crystal  space group  functional  net spin moment [Bohr magnetons per atom]
V6Ga7  Cm, no. 8  DFT (r2SCAN)  0.05
Ca5CoO6  C2/m  r2SCAN+U  0.25
La6PdIn2  P-62m, no. 189  DFT (r2SCAN)  0.14
Hf2VAl3  R-3m, no. 166  DFT (r2SCAN)  0.00
Na2Cu2PoO6  C2/m, no. 12  DFT (r2SCAN)  0.00
FeNpTiO6  P42nm, no. 102  r2SCAN+U  0.00
Hf2Fe3Zn  P63/mmc, no. 194  DFT (r2SCAN)  0.00
Ca4AgBi  C2/c, no. 15  DFT (r2SCAN)  0.07
manganese selenide  R-3m, no. 166  DFT (r2SCAN)  0.00
MnSnO4  Cmmm, no. 65  r2SCAN+U  0.00
RbNa2BeF6  C2/c, no. 15  DFT (r2SCAN)  0.10
SrMnInCl5  C2/c, no. 15  r2SCAN+U+rVV10  0.00